Crystal & Symmetry & System & Theory & Remark & Result \\
\hline
orthorhombic Li3VS2Se2 & Cmm2, orthorhombic & - & r²SCAN+D3(BJ)-ATM & doubtful & hole effective mass (harmonic mean over directions) 1.568 m0 \\
orthorhombic Mg3CdO4 & Cmmm, orthorhombic & - & r²SCAN & doubtful & hole effective mass (harmonic mean over directions) 1.376 m0 \\
BaSrCa2I8 & Immm & - & MGGAC & - & hole effective mass (harmonic mean over directions) 1.602 m0 \\
orthorhombic perovskite MgGeO3 & - & - & r²SCAN & doubtful & hole effective mass (harmonic mean over directions) 1.817 m0 \\
GaB3PAs3 & Cm & - & LAK & - & hole effective mass (harmonic mean over directions) 0.245 m0 \\
Ag2B2TeSe3 & C2 & - & PBEsol & - & hole effective mass (harmonic mean over directions) 0.256 m0; maximum zone-centre phonon frequency ω_max of the modelled cell 577.6 1/cm \\
half-Heusler NbIrGe & F-43m, cubic & - & PBEsol & doubtful & hole effective mass (harmonic mean over directions) 0.664 m0 \\
MgZnHg2O4 & P-1 & - & r²SCAN & - & hole effective mass (harmonic mean over directions) 1.221 m0; maximum zone-centre phonon frequency ω_max of the modelled cell 631.9 1/cm; mixing energy relative to MgHgO2 and ZnHgO2 in the C2/c structure -0.065 meV per atom \\
tetragonal SrCdF4 & I41/a, tetragonal & - & PBEsol & doubtful & hole effective mass (harmonic mean over directions) 4.131 m0 \\
rhombohedral Pb2CdSn2S5 & R-3m, rhombohedral & - & r²SCAN+rVV10 & - & hole effective mass (harmonic mean over directions) 0.208 m0 \\
orthorhombic NaH2SI & Pmma, orthorhombic & - & mBEEF & doubtful & hole effective mass (harmonic mean over directions) 1.360 m0 \\
YAgSeS & P3m1 & 1 + 1 superlattice & PBEsol & - & hole effective mass (harmonic mean over directions) 0.360 m0; VRH shear modulus G 18.06 GPa; VRH-averaged elastic modulus E 49.72 GPa; c11 108.3 GPa; c12 46.72 GPa; c13 47.31 GPa \\
rhombohedral CdAs2PbO6 & R3, rhombohedral & - & r²SCAN+rVV10 & doubtful & hole effective mass (harmonic mean over directions) 4.123 m0 \\
Na2H2SSe & Pm & - & r²SCAN & doubtful & hole effective mass (harmonic mean over directions) 0.793 m0 \\
tetragonal Zn5S4Se & I-4, tetragonal & - & LDA & - & hole effective mass (harmonic mean over directions) 0.315 m0 \\
YNbO4 & I41/amd & - & PBEsol & - & hole effective mass (harmonic mean over directions) 1.493 m0; VRH shear modulus G 42.61 GPa; VRH-averaged elastic modulus E 115.7 GPa; c11 236.0 GPa; c12 70.77 GPa \\